DFT results

transition-state theory on ωB97M-V//r2SCAN+rVV10 run on amorphous HfO₂ with 6.7 OH/nm², reaction O-H* + SiMe2(C2H4CF3)(NMe2) → O-SiMe2(C2H4CF3)* + HNMe2 (SiMe2(C2H4CF3)(NMe2) = (dimethylamino)dimethyl(3,3,3-trifluoropropyl)silane), 1.19 nm² cell, gas at 10 Pa (remark: r2SCAN+rVV10 missed its lab check on sticking probabilities; a higher saddle may lie on the way; an upper limit; one patch of a glass that a learned potential made) finished: Arrhenius activation energy of the reaction from the adsorbed state at 250 °C = 1.05 eV, log10 of the first-order rate constant for reaction of the adsorbed species, in s⁻¹, at 250 °C = 2.0, log10 of the reaction probability at 250 °C = -4.8
transition-state theory on HSE06-D3(BJ)//r2SCAN+rVV10 run on a-SiO₂/O-Mo(PhEt)(PhEt·H)* with 4.1 OH nm⁻², formed via O-H* + Mo(PhEt)2 → O-Mo(PhEt)(PhEt·H)*, reaction Mo(PhEt)(PhEt·H)* + H2 → MoH(PhEt)(PhEt·H)* + H* (with that H on an atom that held the fragment, and then MoC16H22 leaves to the gas), 1.45 nm² cell, gas at 10 Pa (remark: not checked against measurements; a lower path may exist; an approximate top, which may be no true saddle; one patch of a glass that a learned potential made; the precursor's own reaction is doubtful; the saddle covers only part of the step; the slab has a lower form) finished: Arrhenius activation energy of the reaction from the adsorbed state at 250 °C = 0.96 eV, log10 of the first-order rate constant for reaction of the adsorbed species, in s⁻¹, at 250 °C = 1.9, log10 of the reverse rate constant in s⁻¹ at 250 °C = 3.3, log10 of the reaction probability at 250 °C = -10.9
transition-state theory on rev-vdW-DF2//r2SCAN+rVV10 run on clean (111) surface of copper, reaction Ru(PhEt)(Et-chd) → Ru(PhEt)* + Et-chd* (Ru(PhEt)(Et-chd) = (1-ethyl-1,4-cyclohexadiene)(ethylbenzene)ruthenium), 1.48 nm² cell, gas at 10 Pa (remark: this method missed its lab check on sticking probabilities; a higher saddle may lie on the way; its electronic state is in doubt; the path was followed in a higher electronic state; the saddle covers only part of the step; the saddle may be that of another motion) finished: Arrhenius activation energy of the reaction from the adsorbed state at 250 °C = 1.12 eV, log10 of the first-order rate constant for reaction of the adsorbed species, in s⁻¹, at 250 °C = 3.7, log10 of the reverse rate constant in s⁻¹ at 250 °C = -2.1, log10 of the gross forward rate per site in s⁻¹ at 250 °C, not corrected for the reverse reaction = -1.4
transition-state theory on optB88-vdW//r2SCAN+rVV10 run on bare TiN(100), reaction Mo(CO)6 → Mo(CO)5* + CO* at a full inhibitor layer of pyridine (bound by pyridine → C5H4N* + ½ H2; 4.5 per nm²), 1.78 nm² cell, gas at 10 Pa (remark: not checked against measurements; from a constrained structure, not a true saddle; its electronic state is in doubt; the inhibitors move aside, over an unknown barrier; with estimated vibrations) finished: Arrhenius activation energy of the reaction from the adsorbed state at 250 °C = 4.34 eV, log10 of the first-order rate constant for reaction of the adsorbed species, in s⁻¹, at 250 °C = -31.2
transition-state theory on r2SCAN+rVV10 run on clean (110) surface of tungsten, reaction [C6H6N]* + WF6 → F* + [C6H6N]WF5* at a full inhibitor layer of aniline (bound by aniline → C6H6N* + ½ H2; 2.7 per nm²), 1.48 nm² cell, gas at 10 Pa (remark: not checked against measurements; from a constrained structure, not a true saddle; the adsorbed precursor is ionized, so this holds only at about one per cell; with estimated vibrations) finished: Arrhenius activation energy of the reaction from the adsorbed state at 400 °C = 1.25 eV, log10 A (s⁻¹), reaction from the adsorbed state, 400 °C = 12.2, log10 of the first-order rate constant for reaction of the adsorbed species, in s⁻¹, at 400 °C = 2.9, log10 of the gross forward rate per site in s⁻¹ at 400 °C, not corrected for the reverse reaction = -0.7
transition-state theory on r2SCAN+rVV10 run on clean (101̄0) surface of ruthenium, reaction MoCl5 → MoCl4* + Cl* at a full inhibitor layer of (dimethylamino)trimethylsilane (bound by SiMe3(NMe2) → SiC5H14N* + ½ H2; 2.2 per nm²), less one molecule per cell,, 0.92 nm² cell, gas at 10 Pa (remark: not checked against measurements; r2SCAN+rVV10's magnetism here may be an artefact; with estimated vibrations) finished: Arrhenius activation energy of the reaction from the adsorbed state at 400 °C = 0.47 eV, log10 A (s⁻¹), reaction from the adsorbed state, 400 °C = 13.2, log10 of the first-order rate constant for reaction of the adsorbed species, in s⁻¹, at 400 °C = 9.7, log10 of the reverse rate constant in s⁻¹ at 400 °C = 7.9, log10 of the gross forward rate per site in s⁻¹ at 400 °C, not corrected for the reverse reaction = 4.1